* 9R-barium iridate (space group R-3m): DFT-r2SCAN ρλ along the worst axis 377 ×10⁻¹⁶ Ω m²
* tetragonal Sc8SnS4 (space group I4/m): DFT-r2SCAN ρλ along the worst axis 65.6 ×10⁻¹⁶ Ω m²
* hexagonal Ca2Ag (space group P-62m): DFT-r2SCAN ρλ along the worst axis 21.1 ×10⁻¹⁶ Ω m²
* tetragonal YZrMn4Ge4 (space group P4/mmm): DFT-r2SCAN ρλ along the worst axis 41.2 ×10⁻¹⁶ Ω m²
* orthorhombic Y2Ni2Ag (space group Cmmm): DFT-r2SCAN ρλ along the worst axis 14.5 ×10⁻¹⁶ Ω m²
* rhombohedral La8GeAs3Se4 (space group R-3m): r²SCAN+rVV10 ρλ along the worst axis 24.1 ×10⁻¹⁶ Ω m²
* orthorhombic Y3GaO (space group Cmcm): DFT-r2SCAN ρλ along the worst axis 279 ×10⁻¹⁶ Ω m²
* rhombohedral Ti4CrC5 (space group R-3m): DFT-r2SCAN ρλ along the worst axis 34.1 ×10⁻¹⁶ Ω m²
* tetragonal MgRh2Zn2 (space group P4/mbm): DFT-r2SCAN ρλ along the worst axis 26.9 ×10⁻¹⁶ Ω m²
* KPdPu2Se4 (space group Cmcm): r²SCAN+rVV10 ρλ along the worst axis 615 ×10⁻¹⁶ Ω m², current spin polarization 17 %
* tetragonal Sc4Pd4Pt5 (space group I4/m): DFT-r2SCAN ρλ along the worst axis 21.8 ×10⁻¹⁶ Ω m²
* monoclinic Mg2Pd3 (space group C2/m): DFT-r2SCAN ρλ along the worst axis 18.7 ×10⁻¹⁶ Ω m²